Calculations on silver tetrafluoroborate in I$\bar{4}$, No. 82 with r2SCAN meta-GGA yield a magnetic moment of 0.00 Bohr magnetons per atom.
Calculations on Zn$_2$GaVN$_4$ in Pbca, No. 61 (gap: HSE06) with the Bethe-Salpeter equation (on r2SCAN's bands) yield an E$_b$^BSE (lowest singlet exciton) of 0.402 eV, an energy of the first bright exciton relative to the lowest singlet exciton of 199 meV, an energy difference ΔE between the first non-dark singlet state and the lowest singlet state of 129 meV, a total oscillator strength of the lowest bright exciton of 0.16 per nm³, a polarization-maximized oscillator strength of the lowest bright excitonic transition of 0.5 per nm³ and an exciton singlet–triplet splitting of 77.7 meV.
With r2SCAN+rVV10, we obtain for AgAl$_5$S$_8$ in R$\bar{3}$m, No. 166 a magnetic moment of 0.00 Bohr magnetons per atom.
Calculations on the (011) surface of Ca2GeO4 in Pnma with r2SCAN meta-GGA yield a surface formation energy of 1.17 J m-2.
Calculations on Pd2GaGe in P21 with r2SCAN meta-GGA yield a magnetic moment of 0.00 Bohr magnetons per atom.
With r2SCAN+rVV10, we obtain for the (0001) surface of Ba4Pt2Se in R-3m a work function of 2.84 eV.
With HSE06 hybrid DFT, we obtain for MgFeGe2O6 in R3 a magnetic moment of 0.00 Bohr magnetons per atom.
Calculations on OsTeSe in P2$_1$3, No. 198 with r2SCAN+rVV10 yield a volume of 19.9 Å^3/atom.
Calculations on Bi3Fe5O12 in Ia-3d with r2SCAN meta-GGA yield a magnetic moment of 0.25 Bohr magnetons per atom.
Calculations on interstitial hydrogen in TmPdAs in Pnma, No. 62 with r2SCAN meta-GGA (remark: in a cell of 24 atoms) yield an E$_{bind}$ (single H interstitial) of -0.69 eV and a change in cell volume induced by one extra hydrogen atom of 4.7 Å³.
With r2SCAN meta-GGA, we obtain for a (0 2 1) slab of orthorhombic Y$_3$Ge$_5$ a surface formation energy of 0.93 J m-2.
With r2SCAN meta-GGA, we obtain for a (1 3 1) slab of Pd$_4$Si in Cmmm, No. 65 a surface formation energy of 1.51 J m-2.